{"formula": "Co2Sb3", "sg": "#167", "xc": "v2-sregTM", "density of states within about 0.2 eV of the Fermi level [states/eV per atom]": 0.804}
{"formula": "ZrPdNiSn", "sg": "#216", "case": "Hf_Zr defect, 1/8 substitution", "xc": "r2SCAN", "substitution energy [eV]": 0.13}
{"formula": "GaAlSb2", "sg": "#122", "case": "Hg_Al defect, 1/10 substitution", "xc": "r²SCAN+SOC", "remark": "doubtful: it includes the strain energy of another functional's geometry", "substitution energy [eV]": 0.97}
{"formula": "Rh2Zn4GeSi", "sg": "#187", "case": "Pt_Rh defect (next to 3 Ge and 8 Zn), 1/8 substitution", "xc": "r²SCAN+SOC", "density of states within about 0.4 eV of the Fermi level [states/eV per atom]": 0.168}
{"formula": "RhCuAg7", "sg": "#44", "xc": "r2SCAN", "mean distance from Ag to its 12 nearest neighbours [Å]": 2.847}
{"formula": "high-pressure clinoenstatite (MgSiO3)", "sg": "C2/c", "case": "Sb substituting for Si, 1 in 12", "xc": "MS0", "remark": "doubtful: it includes the strain energy of another functional's geometry", "substitution energy [eV]": 6.56}
{"formula": "FeCu4S4", "sg": "#121", "case": "neutral Cu_S defect, 36-atom supercell, referenced to the pure elements", "xc": "r2SCAN", "formation energy [eV]": 3.04}
{"formula": "Ag2Au2GeSb3", "sg": "#123", "xc": "PET-OMat-S (machine-learned potential)", "formation energy [eV per atom]": 0.13}
{"formula": "lead titanate", "sg": "#11", "xc": "r²SCAN+D3(BJ)", "mean electron effective mass [electron masses]": 0.89}
{"formula": "NbMoN(11-20) slab", "sg": "#156", "case": "7.7 Å thick", "xc": "HSE06", "density of states within about 0.2 eV of the Fermi level [states/eV per atom]": 0.375}
{"formula": "CrB-type LaGa", "sg": "Cmcm", "case": "(100) surface, 6.7 Å film", "xc": "HSE06", "work function [eV]": 3.17}
{"formula": "Ba2RuAlO6", "sg": "R-3m", "case": "neutral Al vacancy (site 1 of 2), 40-atom cell", "xc": "r2SCAN", "remark": "not the ground state", "mean outward shift of the defect site's first shell of neighbours [Å]": 0.156, "largest shift of a host atom [Å]": 0.164}